Within GGA-PBEsol, the CoPdGeSi(1 0 0) surface (P2₁) (thickness t = 4.7 Å) is found to have a mean NN distance of 2.328 angstrom, a vertical distance between the film's topmost and bottommost nuclei of 2.977 angstrom and a minimum nearest-neighbour distance of 2.273 angstrom. the 2H-barium manganite(11-20) surface (P6₃/mmc) (thickness t = 5.8 Å) was studied in GGA-PBE (remark: not the ground state), where its mean NN distance equals 2.045 angstrom, its vertical distance between the film's topmost and bottommost nuclei equals 4.891 angstrom and its minimum nearest-neighbour distance equals 1.846 angstrom. Within GGA-PBEsol, the CrMnTe₂(10-10) surface (P-3m1) (thickness t = 7.1 Å) is found to have a mean NN distance of 2.741 angstrom, a vertical distance between the film's topmost and bottommost nuclei of 5.917 angstrom and a minimum nearest-neighbour distance of 2.718 angstrom. Within LDA, the (11-20) surface of wurtzite GaSb (P63mc) (8.5 Å film) is found to have a mean NN distance of 2.596 angstrom, a vertical distance between the film's topmost and bottommost nuclei of 6.866 angstrom and a minimum nearest-neighbour distance of 2.579 angstrom. Within PBE+D3(BJ), a sheet of AlVSe2S2 (Pm) (2 layers) is found to have a mean NN distance of 2.380 angstrom, a distance between the outermost atomic planes of 8.753 angstrom and a mean interlayer spacing ⟨d⟩ of 5.831 angstrom. Within GGA-PBEsol, the (11-20) surface of YZnPO (R-3m) (9.6 Å film) is found to have a mean NN distance of 2.265 angstrom, a vertical distance between the film's topmost and bottommost nuclei of 8.206 angstrom and a minimum nearest-neighbour distance of 2.144 angstrom. Within LDA, the (100) surface of HfZrO4 (Pmmn) (7.1 Å film) is found to have a mean NN distance of 1.997 angstrom, a vertical distance between the film's topmost and bottommost nuclei of 5.670 angstrom and a minimum nearest-neighbour distance of 1.970 angstrom. the ordered Hf₀.₅Ti₀.₅Si₂(0 1 0) surface (Amm2) (thickness t = 7.2 Å) was studied in GGA-PBE, where its mean NN distance equals 2.497 angstrom, its vertical distance between the film's topmost and bottommost nuclei equals 6.034 angstrom and its minimum nearest-neighbour distance equals 2.370 angstrom. the SrLaI₄(0 0 1) surface (C2/c) (thickness t = 9.3 Å) was studied in GGA-PBE, where its mean NN distance equals 3.267 angstrom, its vertical distance between the film's topmost and bottommost nuclei equals 8.369 angstrom and its minimum nearest-neighbour distance equals 3.135 angstrom. the VCoNiSi₆(1 0 0) surface (I4mm) (thickness t = 7.2 Å) was studied in GGA-PBE, where its mean NN distance equals 2.344 angstrom, its vertical distance between the film's topmost and bottommost nuclei equals 5.880 angstrom and its minimum nearest-neighbour distance equals 2.266 angstrom. Within GGA-PBE, the Ta₃CN₂(0 1 0) surface (Amm2) (thickness t = 9.2 Å) is found to have a mean NN distance of 2.053 angstrom, a vertical distance between the film's topmost and bottommost nuclei of 8.247 angstrom and a minimum nearest-neighbour distance of 1.978 angstrom. Within GGA-PBEsol, the Ga₂NAs(11-20) surface (P3m1) (thickness t = 5.4 Å) is found to have a mean NN distance of 2.092 angstrom, a vertical distance between the film's topmost and bottommost nuclei of 4.594 angstrom and a minimum nearest-neighbour distance of 1.847 angstrom. The (010) surface of WRuO4 (Cmmm) (10.3 Å film) was studied in GGA-PBEsol, where its mean NN distance equals 1.942 angstrom, its vertical distance between the film's topmost and bottommost nuclei equals 9.542 angstrom and its minimum nearest-neighbour distance equals 1.924 angstrom. Within r²SCAN, the ZnSiPAs(0 1 0) surface (Cc) (thickness t = 7.7 Å) is found to have a mean NN distance of 2.294 angstrom, a vertical distance between the film's topmost and bottommost nuclei of 6.641 angstrom and a minimum nearest-neighbour distance of 2.232 angstrom. Within GGA-PBE, the Ni₂PI(0 1 0) surface (Cm) (thickness t = 7.4 Å) is found to have a mean NN distance of 2.222 angstrom, a vertical distance between the film's topmost and bottommost nuclei of 10.02 angstrom and a minimum nearest-neighbour distance of 2.078 angstrom. the ZrMoTe₈(1 0 0) surface (P422) (thickness t = 6.6 Å) was studied in GGA-PBE, where its mean NN distance equals 2.800 angstrom, its vertical distance between the film's topmost and bottommost nuclei equals 4.397 angstrom and its minimum nearest-neighbour distance equals 2.781 angstrom.